Pm6IrO12 in R-3
functional: DFT (r2SCAN)
m_e*: 28.00 m_0

Ba3Y2NpO9 in Immm
functional: r²SCAN+U
average atomic basin volume of barium from Bader analysis: 24.6 Å^3
average atomic basin volume of yttrium from Bader analysis: 11.9 Å^3
average atomic basin volume of neptunium from Bader analysis: 13.6 Å^3
average atomic basin volume of oxygen from Bader analysis: 15.1 Å^3